Calculated properties

Pd9Sn2Bi [P4/mmm], neutral Sn vacancy, 24-atom supercell | HSE06 | density of states within about 0.4 eV of the Fermi level: 0.361 states/eV per atom
Cr2GaC [R-3m] | WC | theoretical band gap: 0.00 eV; vs measured: Cr2GaC (Cr2AlC type, P63/mmc): band gap = 0 eV (a metal, no gap)
Sc2S3 [Fddd], Au-on-Sc substitution (site 1 of 2), on 1 of 16 sublattice sites | r2SCAN | substitution energy: 6.66 eV
WSnS4 [Pmmn], 2D sheet, 1 layer thick | r2SCAN+rVV10+SOC | cleavage energy: 0.35 J/m²
Ru2O5(001) slab [C2/m], d_slab = 9.7 Å | PBEsol | work function: 6.37 eV
TiIrCuAl(110) slab [F-43m], d_slab = 6.4 Å | HSE06 | density of states within about 0.2 eV of the Fermi level: 0.451 states/eV per atom
CoPtF6 [R-3], (10-10) surface, 4.3 Å film | HSE06 | theoretical band gap: 0.00 eV
Pt4Cu5(001) slab [I4/mmm], d_slab = 5.7 Å | HSE06 | density of states within about 0.2 eV of the Fermi level: 0.517 states/eV per atom
AgCu2AsSe2S2 [Fmm2] | r2SCAN | mean distance from Se to its 4 nearest neighbours: 2.462 Å
Rh3Ni [Pmmm] | PBEsol | lattice constant a: 2.653 Å | lattice constant b: 3.682 Å | lattice constant c: 5.244 Å | density: 11.91 g/cm³ | mean distance to the nearest neighbour: 2.587 Å | shortest distance between two atoms: 2.560 Å
RuIr3Co3 [P63/m], Fe-on-Ru substitution, on 1 of 4 sublattice sites | PBEsol (remark: doubtful) | net spin moment of the cell: 16.95 μB
WMo2VSe8 [Pmm2], neutral Mo self-interstitial, 24-atom supercell | HSE06 (remark: doubtful: the cells may differ in a second way, such as a distortion that only some of them made, so their differences needn't come from the stated change) | density of states within about 0.4 eV of the Fermi level: 0.087 states/eV per atom